At the r²SCAN with HSE06 band edges level, interstitial B in rhombohedral YOF (space group R-3m) (in the growth that favours it most, with chemical potentials relative to the elements of -0.1 eV for B) (remark: a lower state may be missing; not checked against measurements) shows a defect formation energy ΔH_D,q (q = +2, E_F = E_V) of -3.54 eV, a defect formation energy ΔH_D,q (q = +1, E_F = E_V) of 0.59 eV, a defect formation energy ΔH_D,q (q = 0, E_F = E_V) of 5.11 eV, a defect formation energy ΔH_D,q (q = -1, E_F = E_V) of 10.14 eV, a defect formation energy ΔH_D,q (q = -2, E_F = E_V) of 15.32 eV and a defect formation energy ΔH_D,q (q = -3, E_F = E_V) of 21.07 eV.